{"compound": "wurtzite Al0.75Sc0.25N with Si on 6.25% of the cation sites and compensating vacancies on 2.08% of the cation sites", "system": "(0001) film at -1% biaxial strain, one quasi-random Al32Sc12Si3N48 cell, single domain", "method": "LDA", "remark": "not checked against measurements", "piezoelectric stress constant e33 [C/m2]": 2.16, "piezoelectric stress constant e31 [C/m2]": -0.67, "piezoelectric stress constant e15 [C/m2]": -0.38, "e31,f piezoelectric coefficient of a substrate-clamped film [C/m2]": -1.77}
{"compound": "Al0.75Sc0.25N (wurtzite), La content 4.17% of cation sites", "system": "no applied stress, one SQS realization with cell contents Al34Sc12La2N48, uniformly poled (one domain)", "method": "HSE06", "remark": "not checked against measurements", "piezoelectric stress constant e33 [C/m2]": 2.07, "piezoelectric stress constant e31 [C/m2]": -0.68, "piezoelectric stress constant e15 [C/m2]": -0.36, "e31,f piezoelectric coefficient of a substrate-clamped film [C/m2]": -1.71}
{"compound": "wurtzite-type AlN with magnesium substituted on 16.7% and silicon on 16.7% of the cation sites", "system": "(0001) film, +2% epitaxial strain, one Al32Mg8Si8N48 SQS supercell, single-domain state", "method": "r²SCAN", "remark": "not checked against measurements", "piezoelectric stress constant e33 [C/m2]": 1.79, "piezoelectric stress constant e31 [C/m2]": -0.44, "piezoelectric stress constant e15 [C/m2]": -0.15, "e31,f piezoelectric coefficient of a substrate-clamped film [C/m2]": -1.05}
{"compound": "polar orthorhombic (Pca21) Hf0.5Zr0.5O2 with Al on 6.25% of the cation sites, Si on 3.12% of the cation sites and compensating vacancies on 1.56% of the O sites", "system": "stress-free, one quasi-random Zr15Hf14Al2SiO63 cell, single domain, axis 1 the long one and 3 along the polarization as counted from fluorite", "method": "PBEsol", "remark": "not checked against measurements", "piezoelectric stress constant e33 [C/m2]": -1.57, "piezoelectric stress constant e31 [C/m2]": -1.77, "piezoelectric stress constant e32 [C/m2]": -1.65, "piezoelectric stress constant e15 [C/m2]": -0.47, "piezoelectric stress constant e24 [C/m2]": 0.89}
{"compound": "wurtzite AlN with Be on 12.5% of the cation sites and Zr on 12.5% of the cation sites", "system": "stress-free, one quasi-random Al36Be6Zr6N48 cell, single domain", "method": "LDA", "remark": "not checked against measurements; linear only in small strains; functionals disagree widely", "piezoelectric stress constant e33 [C/m2]": 2.49}
{"compound": "AlN (wurtzite), Sc content 50% of cation sites", "system": "(0001) film, -2% epitaxial strain, one Al24Sc24N48 SQS supercell, single-domain state", "method": "r²SCAN", "remark": "not checked against measurements", "piezoelectric stress constant e33 [C/m2]": 2.58, "piezoelectric stress constant e31 [C/m2]": -0.77, "piezoelectric stress constant e15 [C/m2]": -0.25, "e31,f piezoelectric coefficient of a substrate-clamped film [C/m2]": -2.82}
{"compound": "Zn,O-codoped wurtzite Al0.75Sc0.25N with 2.08% of the cation sites occupied by Zn and 2.08% of the anion sites by O", "system": "no applied stress, one SQS realization with cell contents Al35Sc12ZnN47O, uniformly poled (one domain)", "method": "r2SCAN+rVV10", "remark": "not checked against measurements", "piezoelectric stress constant e33 [C/m2]": 2.24, "piezoelectric stress constant e31 [C/m2]": -0.72, "piezoelectric stress constant e15 [C/m2]": -0.29, "e31,f piezoelectric coefficient of a substrate-clamped film [C/m2]": -1.89}
{"compound": "polar orthorhombic (Pca21) HfO2 with Ti on 6.25% of the cation sites", "system": "(001) layer strained biaxially by +2%, random alloy modelled by a single Hf30Ti2O64 SQS, no domain walls, long axis as 1 and polarization direction as 3, fluorite taken as the nonpolar reference", "method": "LDA", "remark": "not checked against measurements", "piezoelectric stress constant e33 [C/m2]": -2.39, "piezoelectric stress constant e31 [C/m2]": -3.36, "piezoelectric stress constant e32 [C/m2]": -2.21, "piezoelectric stress constant e15 [C/m2]": -0.67, "piezoelectric stress constant e24 [C/m2]": 0.46}
{"compound": "GaN (wurtzite), Fe content 8.33% of cation sites", "system": "no applied stress, one SQS realization with cell contents Ga44Fe4N48, uniformly poled (one domain)", "method": "r2SCAN+rVV10", "remark": "not checked against measurements", "piezoelectric stress constant e33 [C/m2]": 0.78, "piezoelectric stress constant e31 [C/m2]": -0.43, "piezoelectric stress constant e15 [C/m2]": -0.28, "e31,f piezoelectric coefficient of a substrate-clamped film [C/m2]": -0.64}
{"compound": "HfO2 doped with 12.5% Ta (cation-site basis) in the polar orthorhombic Pca2_1 phase, with 3.12% cation vacancies (cation-site basis) as charge compensation", "system": "stress-free, one Hf27Ta4O64 SQS, monodomain, 1 = long axis, 3 = polarization direction with fluorite as the nonpolar reference", "method": "LDA", "remark": "not checked against measurements", "piezoelectric stress constant e33 [C/m2]": -1.66, "piezoelectric stress constant e31 [C/m2]": -1.49, "piezoelectric stress constant e32 [C/m2]": -1.66, "piezoelectric stress constant e15 [C/m2]": -0.11, "piezoelectric stress constant e24 [C/m2]": 0.57}
{"compound": "wurtzite AlN with Yb on 25% of the cation sites", "system": "stress-free, one quasi-random Al36Yb12N48 cell, single domain", "method": "LDA", "remark": "not checked against measurements", "piezoelectric stress constant e33 [C/m2]": 2.20, "piezoelectric stress constant e31 [C/m2]": -0.78, "piezoelectric stress constant e15 [C/m2]": -0.36, "e31,f piezoelectric coefficient of a substrate-clamped film [C/m2]": -1.92}
{"compound": "Sc-doped polar orthorhombic ZrO2 (Pca2₁) with Sc on 6.25% of cation sites and charge-compensating vacancies on 1.56% of O sites", "system": "(111) layer strained biaxially by +3%, random alloy modelled by a single Zr30Sc2O63 SQS, no domain walls, long axis as 1 and polarization direction as 3, fluorite taken as the nonpolar reference", "method": "PBEsol", "remark": "not checked against measurements; the polar phase is strongly distorted", "piezoelectric stress constant e33 [C/m2]": -2.23, "piezoelectric stress constant e31 [C/m2]": -3.47, "piezoelectric stress constant e32 [C/m2]": -3.26, "piezoelectric stress constant e15 [C/m2]": -0.34, "piezoelectric stress constant e24 [C/m2]": 1.15}
{"compound": "wurtzite-type AlN with lithium substituted on 12.5% and hafnium on 25% of the cation sites", "system": "no applied stress, one SQS realization with cell contents Al30Hf12Li6N48, uniformly poled (one domain)", "method": "r2SCAN+rVV10", "remark": "not checked against measurements", "piezoelectric stress constant e33 [C/m2]": 3.32, "piezoelectric stress constant e31 [C/m2]": -0.80, "piezoelectric stress constant e15 [C/m2]": -0.19, "e31,f piezoelectric coefficient of a substrate-clamped film [C/m2]": -3.33}
{"compound": "GaN (wurtzite), Lu content 16.7% of cation sites", "system": "no applied stress, one SQS realization with cell contents Ga40Lu8N48, uniformly poled (one domain)", "method": "LDA", "remark": "not checked against measurements", "piezoelectric stress constant e33 [C/m2]": 1.28, "piezoelectric stress constant e31 [C/m2]": -0.53, "piezoelectric stress constant e15 [C/m2]": -0.31, "e31,f piezoelectric coefficient of a substrate-clamped film [C/m2]": -1.04}
{"compound": "wurtzite Al0.67Sc0.33N with O on 6.25% of the anion sites and compensating vacancies on 2.08% of the cation sites", "system": "stress-free, one quasi-random Al31Sc16N45O3 cell, single domain", "method": "r2SCAN+rVV10", "remark": "not checked against measurements", "piezoelectric stress constant e33 [C/m2]": 2.38, "piezoelectric stress constant e31 [C/m2]": -0.67, "piezoelectric stress constant e15 [C/m2]": -0.24, "e31,f piezoelectric coefficient of a substrate-clamped film [C/m2]": -2.12}
{"compound": "Hf0.5Zr0.5O2, polar orthorhombic phase (Pca21)", "system": "(011) layer strained biaxially by +1%, random alloy modelled by a single Hf16Zr16O64 SQS, no domain walls, long axis as 1 and polarization direction as 3, fluorite taken as the nonpolar reference", "method": "r²SCAN", "remark": "not checked against measurements", "piezoelectric stress constant e33 [C/m2]": -1.50, "piezoelectric stress constant e31 [C/m2]": -2.50, "piezoelectric stress constant e32 [C/m2]": -1.86, "piezoelectric stress constant e15 [C/m2]": -0.45, "piezoelectric stress constant e24 [C/m2]": 0.63}
{"compound": "Gd-doped polar orthorhombic Hf0.5Zr0.5O2 (Pca2₁) with Gd on 6.25% of cation sites and charge-compensating vacancies on 1.56% of O sites", "system": "(111) layer strained biaxially by -1%, random alloy modelled by a single Hf15Zr15Gd2O63 SQS, no domain walls, long axis as 1 and polarization direction as 3, fluorite taken as the nonpolar reference", "method": "PBEsol", "remark": "not checked against measurements", "piezoelectric stress constant e33 [C/m2]": -1.50, "piezoelectric stress constant e31 [C/m2]": -1.04, "piezoelectric stress constant e32 [C/m2]": -1.52, "piezoelectric stress constant e15 [C/m2]": -0.14, "piezoelectric stress constant e24 [C/m2]": 0.73}
{"compound": "ZrO2 (polar orthorhombic, Pca2_1) co-doped with La on 6.25% and Ge on 3.12% of cation sites, with charge-compensating vacancies on 1.56% of the O sublattice", "system": "stress-free, one Zr29La2GeO63 SQS, monodomain, 1 = long axis, 3 = polarization direction with fluorite as the nonpolar reference", "method": "LDA", "remark": "not checked against measurements", "piezoelectric stress constant e33 [C/m2]": -1.27, "piezoelectric stress constant e31 [C/m2]": -0.38, "piezoelectric stress constant e32 [C/m2]": -1.15, "piezoelectric stress constant e15 [C/m2]": 0.35, "piezoelectric stress constant e24 [C/m2]": 0.67}
{"compound": "GaN (wurtzite), Sc content 12.5% of cation sites", "system": "no applied stress, one SQS realization with cell contents Ga42Sc6N48, uniformly poled (one domain)", "method": "r²SCAN", "remark": "not checked against measurements", "piezoelectric stress constant e33 [C/m2]": 1.01, "piezoelectric stress constant e31 [C/m2]": -0.45, "piezoelectric stress constant e15 [C/m2]": -0.27, "e31,f piezoelectric coefficient of a substrate-clamped film [C/m2]": -0.78}
{"compound": "polar orthorhombic (Pca21) Hf0.5Zr0.5O2 with Sc on 6.25% of the cation sites and compensating vacancies on 1.56% of the O sites", "system": "(001) film at -1% biaxial strain, one quasi-random Hf15Zr15Sc2O63 cell, single domain, axis 1 the long one and 3 along the polarization as counted from fluorite", "method": "r2SCAN+rVV10", "remark": "not checked against measurements", "piezoelectric stress constant e33 [C/m2]": -1.02, "piezoelectric stress constant e31 [C/m2]": -0.90, "piezoelectric stress constant e32 [C/m2]": -1.51, "piezoelectric stress constant e15 [C/m2]": -0.09, "piezoelectric stress constant e24 [C/m2]": 0.74}
{"compound": "wurtzite-type AlN with calcium substituted on 16.7% and titanium on 16.7% of the cation sites", "system": "(0001) film, -2% epitaxial strain, one Al32Ca8Ti8N48 SQS supercell, single-domain state", "method": "r²SCAN", "remark": "not checked against measurements", "piezoelectric stress constant e33 [C/m2]": 1.04, "piezoelectric stress constant e31 [C/m2]": -0.71, "piezoelectric stress constant e15 [C/m2]": -0.41, "e31,f piezoelectric coefficient of a substrate-clamped film [C/m2]": -1.14}
{"compound": "polar o-Hf0.5Zr0.5O2 co-doped on the cation sublattice with Al (12.5%) and Nb (12.5%)", "system": "stress-free, one Hf12Zr12Al4Nb4O64 SQS, monodomain, 1 = long axis, 3 = polarization direction with fluorite as the nonpolar reference", "method": "LDA", "remark": "not checked against measurements; functionals disagree widely", "piezoelectric stress constant e33 [C/m2]": -1.58}
{"compound": "polar orthorhombic (Pca21) HfO2 with Sr on 6.25% of the cation sites and compensating vacancies on 3.12% of the O sites, with the dopants filling adjacent cation planes in turn, normal to the polar phase's b axis", "system": "fully relaxed Hf30Sr2O62 supercell, single-domain, x_1 along the long axis and x_3 along P, with P referenced to fluorite", "method": "LDA", "remark": "not checked against measurements", "piezoelectric stress constant e33 [C/m2]": -1.15, "piezoelectric stress constant e31 [C/m2]": -1.22, "piezoelectric stress constant e32 [C/m2]": -1.24, "piezoelectric stress constant e15 [C/m2]": -0.26, "piezoelectric stress constant e24 [C/m2]": 0.54}
{"compound": "polar orthorhombic (Pca21) Hf0.5Zr0.5O2 with Ti on 6.25% of the cation sites", "system": "(111) layer strained biaxially by -1%, random alloy modelled by a single Hf15Zr15Ti2O64 SQS, no domain walls, long axis as 1 and polarization direction as 3, fluorite taken as the nonpolar reference", "method": "r²SCAN", "remark": "not checked against measurements", "piezoelectric stress constant e33 [C/m2]": -1.71, "piezoelectric stress constant e31 [C/m2]": -2.28, "piezoelectric stress constant e32 [C/m2]": -1.99, "piezoelectric stress constant e15 [C/m2]": -0.41, "piezoelectric stress constant e24 [C/m2]": 0.72}
{"compound": "wurtzite GaN with Sc on 50% of the cation sites, with the dopants filling adjacent basal planes in turn", "system": "stress-free, Ga24Sc24N48 cell, single domain", "method": "HSE06", "remark": "not checked against measurements", "piezoelectric stress constant e33 [C/m2]": 1.18, "piezoelectric stress constant e31 [C/m2]": -0.36, "piezoelectric stress constant e15 [C/m2]": -0.29, "e31,f piezoelectric coefficient of a substrate-clamped film [C/m2]": -0.92}
{"compound": "wurtzite GaN with B on 4.17% of the cation sites", "system": "(0001) film at +2% biaxial strain, one quasi-random Ga46B2N48 cell, single domain", "method": "r²SCAN", "remark": "not checked against measurements", "piezoelectric stress constant e33 [C/m2]": 0.93, "piezoelectric stress constant e31 [C/m2]": -0.19, "piezoelectric stress constant e15 [C/m2]": -0.12, "e31,f piezoelectric coefficient of a substrate-clamped film [C/m2]": -0.41}
{"compound": "polar o-Hf0.5Zr0.5O2 co-doped on the cation sublattice with Al (6.25%) and W (3.12%)", "system": "stress-free, one Zr15Hf14Al2WO64 SQS, monodomain, 1 = long axis, 3 = polarization direction with fluorite as the nonpolar reference", "method": "PBEsol", "remark": "not checked against measurements", "piezoelectric stress constant e33 [C/m2]": -1.78, "piezoelectric stress constant e31 [C/m2]": -2.47, "piezoelectric stress constant e32 [C/m2]": -1.87, "piezoelectric stress constant e15 [C/m2]": -0.43, "piezoelectric stress constant e24 [C/m2]": 0.78}
{"compound": "Be-substituted wurtzite Al0.75Sc0.25N, 6.25% on cation sites, with 2.08% of N sites vacant to compensate", "system": "no applied stress, one SQS realization with cell contents Al33Sc12Be3N47, uniformly poled (one domain)", "method": "r2SCAN+rVV10", "remark": "not checked against measurements", "piezoelectric stress constant e33 [C/m2]": 2.10, "piezoelectric stress constant e31 [C/m2]": -0.58, "piezoelectric stress constant e15 [C/m2]": -0.23, "e31,f piezoelectric coefficient of a substrate-clamped film [C/m2]": -1.61}
{"compound": "wurtzite-type GaN with beryllium substituted on 16.7% and titanium on 16.7% of the cation sites", "system": "no applied stress, one SQS realization with cell contents Ga32Be8Ti8N48, uniformly poled (one domain)", "method": "PBEsol", "remark": "not checked against measurements", "piezoelectric stress constant e33 [C/m2]": 1.26, "piezoelectric stress constant e31 [C/m2]": -0.34, "piezoelectric stress constant e15 [C/m2]": -0.15, "e31,f piezoelectric coefficient of a substrate-clamped film [C/m2]": -0.80}
{"compound": "wurtzite GaN with Sc on 33.3% of the cation sites", "system": "(0001) film at -1% biaxial strain, one quasi-random Ga32Sc16N48 cell, single domain", "method": "r2SCAN+rVV10", "remark": "not checked against measurements", "piezoelectric stress constant e33 [C/m2]": 1.41, "piezoelectric stress constant e31 [C/m2]": -0.60, "piezoelectric stress constant e15 [C/m2]": -0.32, "e31,f piezoelectric coefficient of a substrate-clamped film [C/m2]": -1.30}
{"compound": "ZnO (wurtzite), Sr content 16.7% of cation sites", "system": "no applied stress, one SQS realization with cell contents Zn40Sr8O48, uniformly poled (one domain)", "method": "HSE06", "remark": "not checked against measurements", "piezoelectric stress constant e33 [C/m2]": 1.23, "piezoelectric stress constant e31 [C/m2]": -0.59, "piezoelectric stress constant e15 [C/m2]": -0.43, "e31,f piezoelectric coefficient of a substrate-clamped film [C/m2]": -1.27}
{"compound": "HfO2, polar orthorhombic phase (Pca21)", "system": "(111)-oriented film, ε = +1% (biaxial), monodomain, x1 along the long cell axis, x3 along P referenced to fluorite", "method": "LDA", "remark": "not checked against measurements", "piezoelectric stress constant e33 [C/m2]": -1.37, "piezoelectric stress constant e31 [C/m2]": -1.49, "piezoelectric stress constant e32 [C/m2]": -1.38, "piezoelectric stress constant e15 [C/m2]": -0.22, "piezoelectric stress constant e24 [C/m2]": 0.71}